Computed values

[DD-RSH-CAM] α-quartz SiO2 (P3221), C on Si's site: distance from the C atom to its nearest neighbour, O (charge -2) = 1.40 Å, displacement of the C atom from the lattice site (charge -2) = 0.11 Å
[DD-RSH-CAM] sapphire (alumina), interstitial C (Cᵢ): distance from the C atom to its nearest neighbour, O (charge +4) = 1.27 Å, distance from the C atom to its nearest neighbour, O (charge +2) = 1.44 Å, distance from the C atom to its nearest neighbour, O (charge 0) = 1.28 Å, distance from the C atom to its nearest neighbour, O (charge -1) = 1.36 Å, distance from the C atom to its nearest neighbour, O (charge -2) = 1.48 Å
[DD-RSH-CAM] rhombohedral BaTiO3 (R3m), interstitial C: distance from the C atom to its nearest neighbour, O (charge +4) = 1.26 Å, distance from the C atom to its nearest neighbour, O (charge +2) = 1.26 Å, distance from the C atom to its nearest neighbour, O (charge -1) = 1.29 Å, distance from the C atom to its nearest neighbour, O (charge -2) = 1.32 Å
[HSE06] tungsten trioxide (P2₁/c, #14), interstitial C (Cᵢ) (remark: this charge state isn't settled): distance from the C atom to its nearest neighbour, O (charge +4) = 1.26 Å, distance from the C atom to its nearest neighbour, O (charge +3) = 1.26 Å
[HSE06] HZO (Cmmm, #65), substitutional C on the Zr site (CZr): distance from the C atom to its nearest neighbour, O (charge +4) = 1.29 Å, displacement of the C atom from the lattice site (charge +4) = 1.21 Å, distance from the C atom to its nearest neighbour, O (charge 0) = 1.29 Å, displacement of the C atom from the lattice site (charge 0) = 1.22 Å, distance from the C atom to its nearest neighbour, O (charge -2) = 1.18 Å, displacement of the C atom from the lattice site (charge -2) = 0.70 Å
[HSE06] bixbyite indium oxide (Ia3̄, #206), substitutional C on the O site (CO): distance from the C atom to its nearest neighbour, O (charge +4) = 1.30 Å, displacement of the C atom from the lattice site (charge +4) = 2.05 Å, distance from the C atom to its nearest neighbour, O (charge +3) = 1.37 Å, displacement of the C atom from the lattice site (charge +3) = 1.49 Å, distance from the C atom to its nearest neighbour, O (charge +2) = 1.32 Å, displacement of the C atom from the lattice site (charge +2) = 0.96 Å
[r2SCAN] rutile germanium dioxide (P4₂/mnm, #136), substitutional C on the Ge site (CGe) (remark: this charge state isn't settled): distance from the C atom to its nearest neighbour, O (charge +4) = 1.31 Å, displacement of the C atom from the lattice site (charge +4) = 0.97 Å, distance from the C atom to its nearest neighbour, O (charge +3) = 1.37 Å, displacement of the C atom from the lattice site (charge +3) = 0.72 Å, distance from the C atom to its nearest neighbour, O (charge +1) = 1.29 Å, displacement of the C atom from the lattice site (charge +1) = 1.07 Å
[r2SCAN] monoclinic HfO2 (P21/c), interstitial C: distance from the C atom to its nearest neighbour, O (charge +4) = 1.28 Å